Computed values

* α-cristobalite SiO2(101) with 4.9 single silanols per nm², surface O atom (bonded to Si, and to Hf of the adsorbate; 0.1 Å above the adsorbate-free surface's top heavy atom) beside the adsorbed product of the step O-Hf(MeCp)2(OMe)* + NH3 → O-Hf(MeCp)2(NH2)* + MeOH (earlier: Hf(MeCp)2Me(OMe) binds at O-H and loses Me as CH4), coverage 0.61 per nm²: HSE06 ΔSCF on r2SCAN+rVV10 geometries (remark: its lab check passed, but had no case like this; the product may have lower forms) core-level O 1s binding energy (from the vacuum level of the adsorbate-free surface, calibrated to one measured line) 536.24 eV, core-level O 1s binding-energy shift (relative to the substrate's own line) -1.71 eV